LiSiON [#29] was studied in DFT-PBE, where its mean atomic volume equals 10.1 Å^3/atom.